First-principles data

crystal; case; functional; remark; R(H-Si) in the transition-state geometry, new bond [angstrom]; R(H-Cl) in the transition-state geometry, new bond [angstrom]; d(H–H) at the TS (bond cleaved) [angstrom]; d(Si–Cl) at the TS (bond cleaved) [angstrom]; lower bound on the imaginary mode frequency at the first-order saddle point [cm⁻¹]
chlorine-terminated Si(110) surface; "reaction H2(g) + Cl* → H* + HCl(g) (exchange with a surface group; the two bonds swap partners) at a surface Si atom, cell cross-section 1.25 nm² parallel to the surface"; r2SCAN+rVV10; includes the strain of a crowded layer; 1.66; 1.72; 0.89; 2.43; 621